Simulation summary

Formula	Symmetry	Case	Functional	Remark	Result
corundum (Al2O3)	-	substitutional Cr on the Al site (Cr_Al), charge +1, spin 1, about C1 symmetry, nucleus: O with 1 Cr at 1.85 Å and 3 Al at 1.89 to 2.03 Å, 1.85 Å from the atom with the most spin	r²SCAN on HSE06 geometries	in a test radical the isotropic part was over 25% off the all-electron value	isotropic part of the ¹⁷O hyperfine tensor 1.33 MHz; uniaxial hyperfine constant b of the oxygen-17 nucleus (A∥ = a + 2b) -3.44 MHz
MgO	Fm-3m	Ti on Mg's site next to a vacancy of O, charge +1, spin 1/2, about C2v symmetry, nucleus: O with 1 Ti at 2.10 Å and 5 Mg at 2.11 to 2.13 Å, 2.1 Å from the atom with the most spin, mean of 2 alike	PBEsol on HSE06 geometries	-	isotropic part of the ¹⁷O hyperfine tensor -0.12 MHz; uniaxial hyperfine constant b of the oxygen-17 nucleus (A∥ = a + 2b) -6.15 MHz; nuclear quadrupole coupling constant of ¹⁷O 0.87 MHz; N↑ − N↓ in the atom's Voronoi cell 0.043 electrons
orthorhombic HfO2	Pca21, no. 29	Y–Y defect pair (Y_Hf–Y_Hf), charge -1, spin 1/2, about C1 symmetry, nucleus: O with 3 Hf at 2.05 to 2.28 Å, 2.37 Å from the atom with the most spin	hybrid DFT (HSE06)	this charge is never the stable one; the electron may be partly the host's own	isotropic part of the ¹⁷O hyperfine tensor -36.8 MHz; uniaxial hyperfine constant b of the oxygen-17 nucleus (A∥ = a + 2b) -41.7 MHz; nuclear quadrupole coupling constant of ¹⁷O -4.06 MHz; asymmetry parameter of the electric-field-gradient (EFG) tensor 0.52; N↑ − N↓ in the atom's Voronoi cell 0.251 electrons; Ns↑ − Ns↓ in the atom's PAW sphere 0.006 electrons
monoclinic ZrO2	P21/c, no. 14	substitutional Tc on the Zr site (Tc_Zr), charge -1, spin 1, about C1 symmetry, nucleus: O with 1 Tc at 2.00 Å and 2 Zr at 2.06 to 2.10 Å, 2.0 Å from the atom with the most spin	r²SCAN on HSE06 geometries	in a test radical the isotropic part was over 25% off the all-electron value	isotropic part of the ¹⁷O hyperfine tensor -4.86 MHz; uniaxial hyperfine constant b of the oxygen-17 nucleus (A∥ = a + 2b) -3.02 MHz
α-quartz SiO2	-	substitutional Hg on the Si site (Hg_Si), charge -1, spin 1/2, about C2 symmetry, nucleus: O with 2 Si at 1.62 to 1.63 Å, 4.41 Å from the atom with the most spin, mean of 2 alike	hybrid DFT (HSE06)	-	isotropic part of the ¹⁷O hyperfine tensor -0.59 MHz; uniaxial hyperfine constant b of the oxygen-17 nucleus (A∥ = a + 2b) -2.50 MHz; nuclear quadrupole coupling constant of ¹⁷O -4.94 MHz; asymmetry parameter of the electric-field-gradient (EFG) tensor 0.39; N↑ − N↓ in the atom's Voronoi cell 0.013 electrons; p-projected spin magnetization within the atom's PAW sphere 0.012 electrons
HfZrO4	Pc	C on O's site next to Y on Zr's site, polar orthorhombic phase, Hf and Zr in alternate (001) planes, charge 0, spin 1/2, on the O site with 2 Hf and 1 Zr at a mean 2.11 Å, about C1 symmetry, nucleus: O with 1 C at 1.42 Å, 2 Hf at 2.10 to 2.88 Å and 1 Zr at 2.19 Å, 1.42 Å from the atom with the most spin	hybrid DFT (HSE06)	this charge is never the stable one	isotropic part of the ¹⁷O hyperfine tensor -15.1 MHz; uniaxial hyperfine constant b of the oxygen-17 nucleus (A∥ = a + 2b) -23.0 MHz; nuclear quadrupole coupling constant of ¹⁷O -6.86 MHz; asymmetry parameter of the electric-field-gradient (EFG) tensor 0.39; N↑ − N↓ in the atom's Voronoi cell 0.133 electrons; Ns↑ − Ns↓ in the atom's PAW sphere 0.002 electrons
rutile GeO2	-	substitutional Pt on the Ge site (Pt_Ge), charge +1, spin 1/2, about D2h symmetry, nucleus: O with 2 Ge at 1.88 to 1.93 Å and 1 Pt at 1.95 Å, 1.95 Å from the atom with the most spin, mean of 4 alike	r²SCAN on HSE06 geometries	in a test radical the isotropic part was over 25% off the all-electron value	isotropic part of the ¹⁷O hyperfine tensor -7.81 MHz; uniaxial hyperfine constant b of the oxygen-17 nucleus (A∥ = a + 2b) -10.6 MHz